Simulation summary

Calculations on an Al vacancy near the interface of SiO2 deposited on the polar faces of Al0.25Ga0.75N (at 5.8 Å into Al0.25Ga0.75N off interface 1, the Al0.25Ga0.75N (0001) metal-polar face bordering SiO2, with bonds to 4 N) with HSE06 hybrid DFT (remark: one site in one model; a metastable level; the defect moves or rebonds away from this site; not converged with the cell's size; an unsure charge correction; this method missed its lab check; includes rebonding) yield a vertical charge transition level above the Al0.25Ga0.75N VBM (charge +3 → +2) of 2.44 eV, a relaxation energy after the vertical transition from charge +3 to +2 of 1.10 eV, a vertical charge transition level above the Al0.25Ga0.75N VBM (charge +2 → +3) of 0.23 eV, a relaxation energy after the vertical transition from charge +2 to +3 of 1.11 eV and a mass-weighted displacement ΔQ between charge states +3 and +2 of 4.7 amu^½ Å.
Calculations on interstitial H near the interface of Al2O3 on Al0.25Ga0.75N(0001) (5.1 Å into the amorphous Al2O3 from interface 1, the Ga face, (0001), of Al0.25Ga0.75N against Al2O3, bonded to 1 O at charge +1, bonded to 2 Al at charge -1) with HSE06 hybrid DFT (remark: one site in one model; a metastable level; the H stays a proton, with its electrons on the stack's own atoms; its depth differs with its charge; this method missed its lab check; includes rebonding) yield a vertical charge transition level above the Al0.25Ga0.75N VBM (charge -1 → 0) of -0.09 eV, a relaxation energy after the vertical transition from charge -1 to 0 of 1.59 eV and a mass-weighted displacement ΔQ between charge states 0 and -1 of 8.0 amu^½ Å.